Simulation summary

| crystal | symmetry | system | method | remark | transition-state energy for splitting N2 in r2SCAN [eV] |
|---|---|---|---|---|---|
| GdNiGa<sub>3</sub>Ge(116) surface | I4/mmm, #139 | - | r²SCAN | on (116), next to Ga and Gd, at a higher saddle than the lowest, with the bond at 1.25 Å | 1.027 |
| MnFeB<sub>3</sub>(010) surface | Cmcm, #63 | - | r²SCAN | on (010), next to B and Fe, at a higher saddle than the lowest, with the bond at 1.74 Å | 2.364 |
| HfZr2O | Pnna | (210) surface | r²SCAN | on (210), next to Hf and Zr, at a higher saddle than the lowest, with the bond at 1.78 Å | -3.441 |
| Th<sub>2</sub>CoC(010) surface | Cmcm, #63 | - | r²SCAN | on the Th side of (010), nearest to Co and Th, at a higher saddle than the lowest, with the bond at 1.17 Å | -0.02 |